Computed values

When cyclo[C(C)CHCHCHCH]* + O* → cyclo[C(C)CCHCHCH]* + OH* on Ru(0001) is calculated with r2SCAN+rVV10//rev-vdW-DF2 (remark: the same calculation in rev-vdW-DF2 missed its lab check), the activation barrier with respect to the separately adsorbed reactants is 1.92 eV. We ran r²SCAN on the (P_Ge–P_Si) defect complex in zinc blende SiGe (atomically ordered alloy, defect with charge q = 0) (remark: such values missed their lab check; one k-point can split like atoms by about 0.3 eV; the frozen core may make Si's shifts 10 to 20% too large) and found that its Si 2p binding-energy shift from the defect-free crystal in the initial-state approximation (average of 3 atoms 3.0 Å from the defect center) is 0.27 eV and its Si 2p binding-energy shift from the defect-free crystal in the initial-state approximation (average of 3 atoms 5.1 Å from the defect center) is -0.06 eV. When body-centered cubic V is calculated with PBEsol, the a-axis length is 2.9587 Å. As measured, it has a = 3.028 Å (contains 0.038 wt% O and 0.021 wt% N, X-ray diffraction). We ran r2SCAN+rVV10 on an inhibitor layer of (dimethylamino)trimethylsilane (bound by SiMe3(NMe2) + H* → SiC3H9* + C2H7N) on (2×1)-reconstructed Si(100) with each dimer capped by one OH and one H (OH groups all on the same side of the row) (1.18 nm² slab cell, inhibitor loading 0.8 molecules/nm²) and found that its fractional surface coverage by the molecules' van der Waals spheres is 0.27, its largest pinhole diameter is 8.3 Å and its average elevation of the molecules' outermost atoms above the surface is 3.7 Å. When an O vacancy holding one H (charge 0; as H on metal; the missing O was bonded to 2 In and 1 Ga; nearest metals Ga at 1.7 Å, In at 2.6 Å, Ga at 2.9 Å, Zn at 3.2 Å and Ga at 3.5 Å) in amorphous InGaZnO4 with a low mass density of 5.53 g cm⁻³ is calculated with HSE06 (remark: not checked against measurements; a learned potential made the glass; it may ionize in a larger cell), the E(q) − [E(q+1) + E(q−1)]/2 (positive means charge state q is never stable) is 0.84 eV. When the etch step (*O)3Si(CH3) + HF(g) + NH3(g) → (*O)2SiF(CH3) + *OH + NH3(g) (HF breaking the Si-O back bond, with NH3 as the proton's relay) on a-SiO2 with 4.1 Si-CH3 groups/nm² (initial d(Si-O) = 1.62, 1.64, 1.67 Å and d(Si-C) = 1.85 Å at the reacting Si, 1.62 Å bond broken, cell area 1.45 nm²) is calculated with RPBE//r2SCAN+rVV10 (remark: not checked against measurements; may include the release of crowding strain; one patch of a glass that a learned potential made; one site of one small amorphous model), the overall reaction energy (isolated reactants to isolated products) is -0.02 eV and the ΔE (separated reactants → adsorbed products) is -0.13 eV. We ran HSE06 on the (C_N–Vac_Al) defect complex in wurtzite AlN (charge -1, spin 1/2, about Cs symmetry, nucleus: Al with 4 N at 1.80 to 1.91 Å, 3.79 Å from the atom with the most spin, mean of 2 alike) (remark: this charge is never the stable one; the isotropic part lacks core polarization) and found that its ²⁷Al isotropic hyperfine coupling constant is -2.93 MHz and its b(²⁷Al) = (A_∥ − A_iso)/2 is 0.30 MHz. We ran optB88-vdW//r2SCAN+rVV10 on the reaction O-H* + MoCl5 → O-MoCl4* + HCl at a full inhibitor layer of (dimethylamino)trimethylsilane (bound by SiMe3(NMe2) + H* → SiC3H9* + C2H7N; 2.5 per nm²), less one molecule per cell, on a-Si2N2O with NH2, OH and NH surface densities of 1.7, 3.4 and 3.4 nm⁻² (A = 1.18 nm² per cell) (remark: not checked against measurements; its edge-sharing tetrahedra may be unusually reactive; one patch of a glass that a learned potential made; the slab has a lower form) and found that its ΔE_rxn (separated reactants → adsorbed products) is -1.48 eV and its overall reaction energy, separated reactants to separated products is -1.02 eV. We ran rev-vdW-DF2 on the CH2CH(CH2)O/Rh(211) adsorption system and found that its q_Bader(ads) is -0.62 e, its work function change upon adsorption at one adsorbate per 1.07 nm² is -0.31 eV and its highest harmonic wavenumber of the adsorbate is 2998 cm-1. When a Ga atom (bonded to 4 O; 3.72 Å from the defect) at an O vacancy (charge 0; the missing O was bonded to 3 In; nearest metals In at 1.8 Å, In at 2.0 Å, In at 2.0 Å, Ga at 3.2 Å and In at 3.6 Å) in amorphous In-Ga oxide (In:Ga = 1:1) is calculated with r²SCAN (remark: not checked against measurements; a learned potential made the glass; with the core hole its sign may differ), the initial-state Ga 1s core-level binding energy shift relative to the Ga average in the defect-free film is -0.07 eV and the initial-state Ga 1s core-level binding energy shift relative to the same atom in the defect-free structure is 0.10 eV. We ran r2SCAN on HSE06 geometries on interstitial H next to interstitial H in monoclinic HfO2 (P21/c) (charge +1, spin 1/2, about C1 symmetry, nucleus: Hf with 7 O at 2.05 to 2.26 Å, 5.64 Å from the atom with the most spin) (remark: hardly checked against measurements for such a metal; this charge is never the stable one; the orbital term is left out, and may be large; the isotropic part lacks core polarization) and found that its isotropic hyperfine coupling constant of ¹⁷⁷Hf is 13.9 MHz and its b(¹⁷⁷Hf) in A∥ = a + 2b is -0.38 MHz. We ran r2SCAN-D4//ωB97X-D3(BJ) on the dissociative attachment process e + IrBr2 → Br⁻ + IrBr in the gas phase (remark: not checked against measurements) and found that its minimum energy thermochemically required for the reaction at 0 K is 0.35 eV. We ran a mean-field microkinetic model on rev-vdW-DF2 (worse than guessing on published processes) on two-step thermal ALD of Mo on Mo(321) (first CpMo(CO)2(NO), then O3) (doses: 10 Pa for 2 s then 100 Pa for 10 s, with 5 s purges) (remark: this model missed its lab check; every site acts as a step edge in the model; the model has no sink for the precursor's carbon, so any that stays limits growth; saturation is unsure, as dense layers rebuild the surface; rests on which adsorbates are assumed to crowd each other; the precursor may go on decomposing, so the real window may end far lower; the film may be impure; by-products leave only because the model's crowding weakens their binding) and found that its low-temperature edge of the ALD window for temperatures scanned from 50 to 400 °C is 300 °C. We ran r²SCAN on the (C_Si–H_i) defect complex in beta-Si3N4 (charge -3, atom: Si with 4 N at 1.73 to 2.08 Å and 1 C at 2.00 Å, 2.0 Å from the defect) and found that its ground-state q_Bader(Si) is 3.02 e and its Δq_Bader(Si) relative to the pristine bulk is -0.06 e. When the reaction Ru(tmm)(CO)3 → C7H5O3Ru* + H* (by C-H scission; Ru(tmm)(CO)3 = tricarbonyl(trimethylenemethane)ruthenium) at a full inhibitor layer of acetylacetone (enol) (bound by Hacac → C5H7O2* + ½ H2; 2.7 per nm²), less one molecule per cell, on pristine Co(0001) (A = 1.47 nm² per cell) is calculated with rev-vdW-DF2//r2SCAN+rVV10 (remark: not checked against measurements; no path to this product was searched; the inhibitors move aside, over an unknown barrier), the ΔE_rxn (separated reactants → adsorbed products) is -2.09 eV. We ran r²SCAN on the (H_i–H_i) defect complex in theta-Al2O3 (charge 0, Cs symmetry, atom: the other of the defect's two H, with 1 H and 2 Al as neighbours) and found that its on-site IFC along the stiffest principal axis (rest of the lattice fixed) is 37.7 eV/Å², its on-site force constant along the intermediate principal axis (all other atoms fixed) is 4.11 eV/Å², its on-site force constant along the softest direction (all other atoms fixed) is 3.25 eV/Å² and its E_ZP(H) − E_ZP(D) in the harmonic approximation is 81 meV.